Calculated properties

Within a collision-limit estimate on r2SCAN-D4//PBE0-D3(BJ), the gas-phase reaction AlCl2(NH2) → AlCl2 + NH2 (remark: not checked against measurements) is found to have a log10 of an upper bound on the high-pressure rate constant in s⁻¹ (200 °C) of -28.4, a log10 of an upper bound on the high-pressure rate constant in s⁻¹ (300 °C) of -20.3 and a log10 of an upper bound on the high-pressure rate constant in s⁻¹ (400 °C) of -14.6.

Zn$_{0.67}$Mg$_{0.33}$O (wurtzite), Ca content 8.33% of cation sites (zero stress, one Zn$_{28}$Mg$_{16}$Ca$_4$O$_{48}$ special quasirandom structure (SQS)) was studied in r2SCAN+rVV10, where its effective coordination number of O equals 3.9 and its mean bond length of O equals 1.982 Å.

Within ωB97M-V//r2SCAN+rVV10, the reaction O-[C4H12NSi]* + Hf(OtBu)4 → O-Hf(OtBu)3* + [C4H12NSi]OtBu (Hf(OtBu)4 = tetrakis(tert-butoxo)hafnium) at a full inhibitor layer of bis(dimethylamino)dimethylsilane (bound by SiMe2(NMe2)2 + H* → SiC4H12N* + C2H7N; 1.7 per nm²), less one molecule per cell, on amorphous HfO$_2$ with 6.7 OH per 100 Å² of surface (supercell area of 1.19 nm²) (remark: not checked against measurements; from a constrained structure, not a true saddle; one patch of a glass that a learned potential made) is found to have a transition-state energy (relative to the separated reactants) of -0.28 eV.

The reaction C2H5O* + H2 → EtOH + H* at a full inhibitor layer of ethanol (bound by EtOH + OH* → C2H5O* + H2O; 3.4 per nm²) on amorphous SiO$_2$ with 4.1 OH per 100 Å² of surface (surface cell area 1.45 nm², p = 10 Pa) was studied in transition-state theory on r2SCAN+rVV10 (remark: this method missed its lab check on layers' densities and losses; one patch of a glass that a learned potential made; the saddle covers only part of the step; the slab has a lower form), where its log10 of the net rate per site in s⁻¹, ignoring competing reactions (150 °C) equals -23.4, its log10 of the net rate per site in s⁻¹, ignoring competing reactions (250 °C) equals -18.4, its log10 of the net rate per site in s⁻¹, ignoring competing reactions (350 °C) equals -15.0 and its log10 of the net rate per site in s⁻¹, ignoring competing reactions (450 °C) equals -12.5.